DFT results

RuO2 (P42/mnm), nitrogen trapped by the oxygen vacancy, N coordinated by 3 Ru, vacancy formation energy included, N referenced to N2 gas and removed O to elemental O; r²SCAN+rVV10 on rescaled r²SCAN geometries (remark: not checked against measurements; run without spin, though r2SCAN would give the crystal moments); E_sol (no ZPE) 2.46 eV; E_sol incl. r2SCAN ZPE 2.49 eV
ZrSi2 (Cmcm), W_i center; optB86b-vdW on r²SCAN geometries (remark: not checked against measurements); heat of solution of W from bulk tungsten 2.08 eV
Ru2Al3 (I4/mmm), S trapped at a vacancy of Al, the lowest of the inequivalent Al sites, S next to 4 Ru and 5 Al, including the vacancy's formation, S taken from S2 gas, removed Al referred to the pure element; r²SCAN+rVV10 on rescaled r²SCAN geometries (remark: not checked against measurements); E_sol (no ZPE) 0.03 eV; E_sol incl. r2SCAN ZPE 0.07 eV
an extra Mo atom in amorphous Al3O3N, charge +1, Fermi level at mid-gap, mean over cells' lowest sites; PBEsol on r²SCAN geometries (remark: not checked against measurements; a learned potential made the glass); heat of solution relative to bulk Mo 3.72 eV; dissolution energy with respect to a free Mo atom -3.40 eV
RuSi (Pm-3m), Co_Ru center; RPBE on r²SCAN geometries (remark: not checked against measurements; a structure wasn't relaxed in its final electronic state); Co impurity formation energy, referenced to bulk Co and bulk Ru 0.89 eV
Nb4N3 (I4/mmm), Ir_Nb center, lowest of the nonequivalent sites, elemental-reference or zero-vacancy-energy bounds for the rich limits, equilibrium with other compounds disregarded; optB86b-vdW on r²SCAN geometries (remark: not checked against measurements); heat of solution of bulk iridium at the Nb-rich limit 3.13 eV; heat of solution of bulk iridium at the N-rich limit 1.12 eV
IrSi (Pnma), Ge on Ir's site, rich limits set by the pure elements or spontaneous vacancies, ignoring other compounds; optB86b-vdW on r²SCAN geometries (remark: not checked against measurements); heat of solution of bulk germanium at the Ir-rich limit 1.84 eV; heat of solution of bulk germanium at the Si-rich limit 0.54 eV
Ga atom inserted into amorphous Ti38B25N37, seeded in the largest open-volume sites and relaxed, site-averaged; r²SCAN (remark: not checked against measurements; a learned potential made the glass); heat of solution relative to bulk Ga 1.15 eV